Simulation summary

* SbAs2P (space group Pm): r2SCAN+rVV10 reflectance (450 nm) 53 %, reflectance (550 nm) 49 %, reflectance (633 nm) 50 %, reflectance (650 nm) 49 %
* Ca2AgZn3Al4 (space group P-4m2): DFT-r2SCAN reflectance (450 nm) 55 %, reflectance (550 nm) 56 %, reflectance (633 nm) 53 %, reflectance (650 nm) 54 %
* Ho3Cu4Ge4 (space group Immm): DFT-r2SCAN reflectance (450 nm) 47 %, reflectance (550 nm) 44 %, reflectance (633 nm) 48 %, reflectance (650 nm) 49 %
* Ga3Ge (space group Fm-3m): DFT-r2SCAN reflectance (450 nm) 93 %, reflectance (550 nm) 93 %, reflectance (633 nm) 92 %, reflectance (650 nm) 92 %
* VB3 (space group C2/m): DFT-r2SCAN reflectance (450 nm) 48 %, reflectance (550 nm) 52 %, reflectance (633 nm) 53 %, reflectance (650 nm) 53 %
* Nb3InB2 (space group P63/mmc): DFT-r2SCAN reflectance (450 nm) 49 %, reflectance (550 nm) 47 %, reflectance (633 nm) 48 %, reflectance (650 nm) 49 %
* Y2RhIr3Si4 (space group P-4m2): DFT-r2SCAN reflectance (450 nm) 43 %, reflectance (550 nm) 51 %, reflectance (633 nm) 54 %, reflectance (650 nm) 54 %
* CaCu3Al2 (space group P6/mmm): DFT-r2SCAN reflectance (450 nm) 53 %, reflectance (550 nm) 53 %, reflectance (633 nm) 58 %, reflectance (650 nm) 61 %
* Ca5Ga2 (space group Ibam): DFT-r2SCAN reflectance (450 nm) 58 %, reflectance (550 nm) 58 %, reflectance (633 nm) 58 %, reflectance (650 nm) 58 %
* Y2AlSn (space group Amm2): DFT-r2SCAN reflectance (450 nm) 37 %, reflectance (550 nm) 45 %, reflectance (633 nm) 43 %, reflectance (650 nm) 43 %
* Sr2Au3Zn4Bi (space group P-4m2): DFT-r2SCAN reflectance (450 nm) 64 %, reflectance (550 nm) 62 %, reflectance (633 nm) 62 %, reflectance (650 nm) 63 %
* DyCo4B (space group P6/mmm): DFT-r2SCAN reflectance (450 nm) 53 %, reflectance (550 nm) 58 %, reflectance (633 nm) 62 %, reflectance (650 nm) 62 %
* BaMg4Cu (space group Pmma): DFT-r2SCAN reflectance (450 nm) 69 %, reflectance (550 nm) 70 %, reflectance (633 nm) 68 %, reflectance (650 nm) 69 %
* Sr3Au9Sn2 (space group Immm): DFT-r2SCAN reflectance (450 nm) 59 %, reflectance (550 nm) 65 %, reflectance (633 nm) 69 %, reflectance (650 nm) 69 %
* Sc5PtGa4 (space group P4/mmm): DFT-r2SCAN reflectance (450 nm) 52 %, reflectance (550 nm) 57 %, reflectance (633 nm) 57 %, reflectance (650 nm) 58 %
* HfFeIr4Zn2 (space group P4/mmm): DFT-r2SCAN reflectance (450 nm) 54 %, reflectance (550 nm) 54 %, reflectance (633 nm) 54 %, reflectance (650 nm) 55 %
* SrGaGe3 (space group P21/m): DFT-r2SCAN reflectance (450 nm) 48 %, reflectance (550 nm) 46 %, reflectance (633 nm) 44 %, reflectance (650 nm) 44 %
* ScTiCo (space group P4/nmm): DFT-r2SCAN reflectance (450 nm) 54 %, reflectance (550 nm) 44 %, reflectance (633 nm) 50 %, reflectance (650 nm) 52 %
* LaCo3Zn2 (space group P6/mmm): DFT-r2SCAN reflectance (450 nm) 52 %, reflectance (550 nm) 53 %, reflectance (633 nm) 52 %, reflectance (650 nm) 53 %
* Pd6CuGa2 (space group P4_2/mnm): DFT-r2SCAN reflectance (450 nm) 56 %, reflectance (550 nm) 61 %, reflectance (633 nm) 62 %, reflectance (650 nm) 62 %
* MgRh14Ir (space group P4/mmm): DFT-r2SCAN reflectance (450 nm) 75 %, reflectance (550 nm) 81 %, reflectance (633 nm) 84 %, reflectance (650 nm) 83 %
* La2RuRh3P4 (space group P-4m2): DFT-r2SCAN reflectance (450 nm) 42 %, reflectance (550 nm) 46 %, reflectance (633 nm) 46 %, reflectance (650 nm) 45 %
* ZrNiIrIn (space group F-43m): DFT-r2SCAN reflectance (450 nm) 48 %, reflectance (550 nm) 42 %, reflectance (633 nm) 41 %, reflectance (650 nm) 42 %
* UCoSn (space group P-62m): DFT-r2SCAN reflectance (450 nm) 51 %, reflectance (550 nm) 56 %, reflectance (633 nm) 55 %, reflectance (650 nm) 55 %